zincblende SiGe, V_Si–B_Ge center, an ordered alloy, in its lowest form at each charge
functional: DD-r2SCAN
remark: not checked against measurements
lowest eigenvalue of the elastic dipole tensor in charge state 0 (positive for lattice expansion): -21.6 eV
median of the three elastic dipole tensor eigenvalues for the defect with charge 0 (positive when the crystal tends to expand): -10.2 eV
highest principal component of the elastic dipole tensor, P_max (charge state 0, positive for expansion of the host): -4.0 eV